{"compound": "Σ27 (552)[1-10] symmetric tilt grain boundary in fcc Al", "method": "r2SCAN + Landauer transport", "remark": "this method missed its lab check", "areal resistance [fΩ m²]": 0.442, "average reflection probability R [%]": 37.9, "area-normalized Landauer conductance [×10¹⁵ S/m²]": 0.8562}
{"compound": "asymmetric 35.4° grain boundary (1 -4 1)/(-11 -4 5) (Σ27) in fcc Rh", "method": "LAK + Landauer transport", "remark": "the same calculation in r2SCAN missed its lab check", "areal resistance [fΩ m²]": 0.432, "electron reflection coefficient R (mean), (1 4̄ 1) side incidence [%]": 50.9, "electron reflection coefficient R (mean), (1̄1 4̄ 5) side incidence [%]": 50.5, "area-normalized Landauer conductance [×10¹⁵ S/m²]": 1.173}
{"compound": "melt-quenched TaN film of about 15 Å thickness between two fcc Rh(111) crystals", "system": "lowest-energy of 3 small samples, listed bottom to top, close-packed rows parallel, both leads aligned", "method": "r2SCAN + Landauer transport", "remark": "this method missed its lab check on sharp joins of pure metals; a learned potential made the glass; it has moments that may be an artifact", "areal resistance [fΩ m²]": 8.50, "average reflection probability R [%]": 95.0, "area-normalized Landauer conductance [×10¹⁵ S/m²]": 0.1117}
{"compound": "Σ5 (110)/(7-10)[001] asymmetric tilt grain boundary in bcc W", "method": "LAK + Landauer transport", "remark": "the same calculation in r2SCAN missed its lab check", "areal resistance [fΩ m²]": 1.94, "electron reflection coefficient R (mean), (110) side incidence [%]": 56.5, "electron reflection coefficient R (mean), (71̄0) side incidence [%]": 61.2, "area-normalized Landauer conductance [×10¹⁵ S/m²]": 0.3031}
{"compound": "Σ3 (11-1)/(-1-15)[1-10] asymmetric tilt grain boundary in rock-salt HfN", "method": "PBEsol+SOC + Landauer transport", "remark": "the same calculation in r2SCAN missed its lab check on pure metals' clean boundaries", "areal resistance [fΩ m²]": 1.75, "electron reflection coefficient R (mean), (111̄) side incidence [%]": 67.7, "electron reflection coefficient R (mean), (1̄1̄5) side incidence [%]": 64.7, "area-normalized Landauer conductance [×10¹⁵ S/m²]": 0.3774}
{"compound": "fcc Cu(111) / fluorite AuAl2(110) junction", "system": "bottom-up sequence, lattice matching 14:3 (surface cells), largest strain 1.5%, in-plane rotation of close-packed rows 4° per successive crystal", "method": "LAK + Landauer transport", "remark": "the same calculation in r2SCAN missed its lab check on sharp joins of pure metals; an idealized interface", "areal resistance [fΩ m²]": 0.659, "mean probability of electron backscattering into the lower Cu for incidence from that side [%]": 50.6, "mean electron reflection probability for incidence from the upper AuAl₂ [%]": 22.2, "area-normalized Landauer conductance [×10¹⁵ S/m²]": 0.5522}
{"compound": "asymmetric Σ3 (111̄)/(1̄1̄5) grain boundary with a [11̄0] tilt axis in bcc Ta", "method": "PBEsol + Landauer transport", "remark": "the same calculation in r2SCAN missed its lab check", "areal resistance [fΩ m²]": 0.461, "electron reflection coefficient R (mean), (111̄) side incidence [%]": 44.4, "electron reflection coefficient R (mean), (1̄1̄5) side incidence [%]": 45.9, "area-normalized Landauer conductance [×10¹⁵ S/m²]": 0.9797}
{"compound": "interface between two L1_2-Al₃Sc(111) slabs with 8.1 interfacial H atoms per nm²", "system": "stacking from bottom to top, close-packed rows parallel, leads aligned", "method": "r2SCAN + Landauer transport", "remark": "this method missed its lab check on sharp joins of pure metals; an idealized interface; a lower structure may exist", "areal resistance [fΩ m²]": 0.816, "average reflection probability R [%]": 30.6, "area-normalized Landauer conductance [×10¹⁵ S/m²]": 0.3746}